According to mBJ, ScBi2FeO6 in R3 (+3% biaxial strain in the (0001) plane, other dimensions held) has a magnetic moment of 0.5 μB per atom.
According to mBJ, CoRh2O4 in Fd-3m, cubic has a magnetic moment of 0.0 μB per atom.
According to DFT (LDA), Fe3Co2 in Fmmm, orthorhombic (biaxially strained by +1.5% in the (001) plane) has a magnetic moment of 2.1 μB per atom.
At the HSEsol level, CrNbO4 in I-4m2 (+1% biaxial strain in the (110) plane) shows a magnetic moment of 0.5 μB per atom.
At the PBEsol+U level, RbKMnF4 in I4mm, tetragonal shows a magnetic moment of 0.7 μB per atom.
At the TPSS level, CrFeAl2Ge2 in P-4m2, tetragonal shows a magnetic moment of 0.5 μB per atom.
According to DFT (PBEsol), MnFe2NiGe2 in P3m1, trigonal has a magnetic moment of 0.9 μB per atom.
According to DFT (r2SCAN), YRu3SnSi in P-6m2, hexagonal (biaxially strained by +3.6% in the (0001) plane) has a magnetic moment of 0.2 μB per atom.
According to DFT (PBE), rock-salt CrN (remark: not the ground state) has a magnetic moment of 1.2 μB per atom.
According to DFT (PBE), Cr2CoGa in Fm-3m has a magnetic moment of 1.5 μB per atom.
According to DFT (PBEsol), NiPt in P-6m2, hexagonal has a magnetic moment of 0.5 μB per atom. In the lab, NiPt (disordered, Fm-3m) shows a saturation moment per atom of 0.25 μB (disordered, vibrating sample magnetometer).
According to DFT (PBE), BaFe2Al2 in C2/c, monoclinic has a magnetic moment of 0.0 μB per atom.